Compound; Space group; Case; Method; Remark; Result
hexagonal In2GaAlO6; #187; -; DFT-PBEsol; doubtful; hole effective mass (harmonic mean over directions) 1.792 m_e
delta′-NbN; -; +1.6% biaxial strain in the (0001) plane; DFT-PBEsol; without LO-TO splitting; highest optical phonon frequency at Γ 646 1/cm
tetragonal ordered MgSe0.25Te0.75; #115; -; DFT-PBEsol; -; bulk modulus 39 GPa
trigonal SrCu2As2; #164; -; DFT-PBEsol; -; volume per atom 20.1 Å³/atom
orthorhombic Ru3Cu; #25; -; DFT-PBEsol; -; bulk modulus 295 GPa
trigonal VTaTiC3; #156; -; DFT (r2SCAN); -; DOS within ~0.2 eV of E_F 0.309 states/eV per atom
W2ReO9; Cmmm; -; DFT-PBE; -; volume per atom 14.0 Å³/atom
orthorhombic GaAlPSb; #25; on the lattice of GaAlAsSb; HSEsol; doubtful: the step to a band edge, which was taken from another method's bands, may not hold here; calculated band gap 0.81 eV